Calculated properties

Formula	Symmetry	Case	Method	Remark	Result
Ni2Al3	P-3m1	Pt migration by the vacancy mechanism, on Al's site, paired with a vacancy of Al	r²SCAN	in the lowest pair an atom of Ni has filled the Al vacancy and left its own site empty	Bader charge of Pt (in the lowest state) -2.09 e; magnetic moment of Pt (in the lowest state) 0 μB; relaxation volume (in the lowest state) -7.6 Å³; shortest Pt-Al distance (in the lowest state) 2.52 Å; shortest Pt-Ni distance (in the lowest state) 2.55 Å
titanium silicide TiSi	Pnma, #62	vacancy-assisted platinum migration, Si-site substitution plus Si vacancy, b < c < a cell convention	r²SCAN	-	Bader charge of Pt (in the lowest state) -2.32 e; magnetic moment of Pt (in the lowest state) 0.01 μB; relaxation volume (in the lowest state) 3.2 Å³; shortest Pt-Si distance (in the lowest state) 2.41 Å; shortest Pt-Ti distance (in the lowest state) 2.53 Å